Calculations on WMo3Fe8 (P3m1, trigonal) with DFT-r2SCAN yield a resistivity times mean free path along worst axis of 15.5 ×10⁻¹⁶ Ω m² and a spin polarisation of current of 7 %.
Calculations on Nb2Ru5GeB2 (P4/mbm, tetragonal) with DFT-r2SCAN yield a resistivity times mean free path along worst axis of 71.8 ×10⁻¹⁶ Ω m².
With DFT-r2SCAN, we obtain for SrAg2GaSn (I4mm, tetragonal) a resistivity times mean free path along worst axis of 16.4 ×10⁻¹⁶ Ω m².
With DFT-r2SCAN, we obtain for Pd2Pt (I4/mmm) a resistivity times mean free path along worst axis of 6.00 ×10⁻¹⁶ Ω m² and a spin polarisation of current of -10 %.
With DFT-r2SCAN, we obtain for Mg2VCo5B2 (P4/mbm, tetragonal) a resistivity times mean free path along worst axis of 62.1 ×10⁻¹⁶ Ω m² and a spin polarisation of current of 25 %.
With DFT-r2SCAN, we obtain for Ir2CuGa2 (P4/mbm) a resistivity times mean free path along worst axis of 17.0 ×10⁻¹⁶ Ω m².
With DFT-r2SCAN, we obtain for CsHg (P-1, triclinic) a resistivity times mean free path along worst axis of 55.0 ×10⁻¹⁶ Ω m².
With DFT-r2SCAN, we obtain for HfCoP (Pnma, orthorhombic) a resistivity times mean free path along worst axis of 207 ×10⁻¹⁶ Ω m².
With r²SCAN+rVV10, we obtain for Ba2Au2P (C2/m, monoclinic) a resistivity times mean free path along worst axis of 104 ×10⁻¹⁶ Ω m².
Calculations on Pd5InP (P4/mmm) with DFT-r2SCAN yield a resistivity times mean free path along worst axis of 35.9 ×10⁻¹⁶ Ω m².
With DFT-r2SCAN, we obtain for Mg4PtAu3 (P4/mmm) a resistivity times mean free path along worst axis of 13.2 ×10⁻¹⁶ Ω m².
With DFT-r2SCAN, we obtain for Cu2Au4Al (I4/mmm, tetragonal) a resistivity times mean free path along worst axis of 12.6 ×10⁻¹⁶ Ω m².
Calculations on Zr2Ni2Sn (P4/mbm, tetragonal) with DFT-r2SCAN yield a resistivity times mean free path along worst axis of 36.1 ×10⁻¹⁶ Ω m².
With DFT-r2SCAN, we obtain for Ta6Ga5 (P63/mmc, hexagonal) a resistivity times mean free path along worst axis of 24.1 ×10⁻¹⁶ Ω m².
Calculations on Sr2NiPd3As4 (P-4m2) with DFT-r2SCAN yield a resistivity times mean free path along worst axis of 80.4 ×10⁻¹⁶ Ω m².
Calculations on Gd2HgPb3 (Cmmm, orthorhombic) with DFT-r2SCAN yield a resistivity times mean free path along worst axis of 24.4 ×10⁻¹⁶ Ω m².